With CCSD(T)//ωB97X-D3(BJ), we obtain for the PdCl + O⁻ channel of DEA to gaseous PdOCl (remark: not checked against measurements) a thermochemical threshold energy at 0 K of 1.18 eV.